First-principles data

Q: What does DFT-r2SCAN give for an N atom (bonded to 6 Ti at 2.08 to 2.23 Å; 3.0 Å from the defect's centre; 2.1 Å into the electrode from the electrode's other outer plane) at O on N's site (4.2 Å into the electrode from the electrode's outer plane) in a stack of m-phase HfO2(010) film between TiN(001) contacts (remark: one small model of the interface; the stack has a lower, rebuilt form)?
A: The net atomic charge of N from Bader analysis of the ground state is -1.83 e.

Task: estimate the DFT-r2SCAN result for a nearest-neighbor Mg_B–V_N pair in h-BN (No. 194) (at the measured lattice, charge 0, atom: N with 2 B at 1.37 to 1.40 Å and 1 Mg at 1.90 Å, 1.9 Å from the defect) (remark: the vacancy's electrons may be shared out unevenly).
Answer: ground-state q_Bader(N) -2.20 e and Δq_Bader(N) relative to the pristine bulk 0.02 e

Task: estimate the DFT-r2SCAN result for a nearest-neighbor Hf_Si–P_Si pair in β-Si3N4 (charge +1, atom: N with 1 P at 1.60 Å, 1 Si at 1.73 Å and 1 Hf at 2.04 Å, 1.6 Å from the defect).
Answer: ground-state q_Bader(N) -2.10 e and Δq_Bader(N) relative to the pristine bulk 0.21 e

Task: estimate the DFT-r2SCAN result for a nearest-neighbor Al_Ga–Mg_Ga pair in GaN (charge -1, atom: N with 1 Al at 1.85 Å, 2 Ga at 1.91 to 1.92 Å and 1 Mg at 2.04 Å, 1.9 Å from the defect).
Answer: ground-state q_Bader(N) -1.93 e and Δq_Bader(N) relative to the pristine bulk -0.32 e

Task: estimate the r²SCAN on r²SCAN+rVV10 geometries result for an N atom (in C6H19N3OTa; bonded to 2 C and Ta, and to Hf of the surface) of the adsorbed product of the step O-Ta(NMe2)4* + H2O → O-Ta(NMe2)3(OH)* + HNMe2 (earlier: Ta(NMe2)5 binds at O-H and loses NMe2 as HNMe2) on hydroxylated monoclinic HfO2(-111), with 2.3 terminal OH and 2.3 bridging OH per nm² (coverage 0.76 per nm²) (remark: the product may have lower forms).
Answer: Bader atomic charge q(N) in the electronic ground state -1.31 e, Bader charge of N with the core hole (hole charge included) -1.22 e and increase in the adsorbate's Bader electron population with the core hole (an overestimate of the charge transfer) 0.22

Q: What does DFT-r2SCAN give for a nearest-neighbor Si_Al–Zn_Al pair in AlN (charge 0)?
A: The Bader effective charge of an individual N atom at a distance of 3.2 Å from the defect center is -2.40 e, the Bader effective charge of an individual N atom at a distance of 3.4 Å from the defect center is -2.25 e, the average partial charge from Bader analysis of 2 aluminum atoms 3.4 Å away from the defect center is 2.42 e and the average partial charge from Bader analysis of 4 aluminum atoms 4.1 Å away from the defect center is 2.41 e.

Q: What does r²SCAN on r²SCAN+rVV10 geometries give for a surface N atom (bonded to H and Ti, and to N of the adsorbate; 1.1 Å above the adsorbate-free surface's top heavy atom) beside adsorbed atomic N on fully NH-covered TiN(111), with NH on the N sites that continue the bulk lattice (coverage 1.08 per nm²) (remark: an idealized termination; a bond of the surface opens)?
A: The Bader atomic charge q(N) in the electronic ground state is -0.68 e and the Bader charge of N with the core hole (hole charge included) is -0.84 e.

Task: estimate the r²SCAN on r²SCAN+rVV10 geometries result for an N atom (bonded to H, N and C; donating an H bond to O) of intact adsorbed benzotriazole on pristine anatase TiO2(101) (coverage 0.86 per nm²).
Answer: Bader atomic charge q(N) in the electronic ground state -0.87 e, Bader charge of N with the core hole (hole charge included) -0.93 e and increase in the adsorbate's Bader electron population with the core hole (an overestimate of the charge transfer) 0.13